Computed values

Q: What does DD-r2SCAN give for the C_Al–O_i pair in alpha-aluminium oxide (R-3c, rhombohedral) (global-minimum configuration found for each charge state) (remark: not checked against measurements)?
A: The relaxation volume (charge state -1, electron reservoir at the VBM) is 14.6 Å³, the charge-state -1 relaxation volume, Fermi level pinned to the conduction band edge is 6.5 Å³, the linear strain dependence of the formation energy under in-plane biaxial tension on (001), defect charge -1, Fermi level pinned at the valence band edge is -619 meV/%, the dE_f/dε for uniaxial stress ∥ [100] (ε > 0 in tension, q = -1, EF = E_VBM, min. over orientations) is -264 meV/% and the strain coefficient of the formation energy (tension positive) for uniaxial loading along [100] with free lateral relaxation, most positive over orientations, charge -1, Fermi level at EV is -153 meV/%.

Q: What does scalar-relativistic r2SCAN give for an isolated system of one neutral molybdenum atom and one neutral technetium atom (putative electronic ground state)?
A: The energy of the next electron configuration found above the lowest at 0.8 Å separation is 0.40 eV, the energy of the next electron configuration found above the lowest at 0.9 Å separation is 0.27 eV, the energy of the next electron configuration found above the lowest at 1 Å separation is 0.21 eV, the energy of the next electron configuration found above the lowest at 1.1 Å separation is 0.14 eV, the energy of the next electron configuration found above the lowest at 1.2 Å separation is 0.01 eV and the energy of the next electron configuration found above the lowest at 1.3 Å separation is 0.21 eV.

Task: estimate the hybrid DFT (HSE06) result for a Si atom (bonded to 3 Si at 2.35 to 2.41 Å; 2.1 Å from the defect's centre; 3.0 Å into the Si from the interface) at a Si vacancy (charge -1; spin moment 1 μB; 4.8 Å into the Si from the interface) in a stack of SiO2 on Si(110) (remark: one small model of the interface).
Answer: q_Si (IAO, ground state) -0.22 e

Q: What does rev-vdW-DF2//r2SCAN+rVV10 give for the reaction MoO2Cl2 → MoOCl2* + O* at a full inhibitor layer of butylamine (bound by BuNH2 → C4H10N* + ½ H2; 5.9 per nm²), less one molecule per cell, on clean molybdenum (110) surface (1.54 nm² supercell) (remark: not checked against measurements; other bonds change too)?
A: The ΔE_rxn (separated reactants → adsorbed products) is -3.81 eV.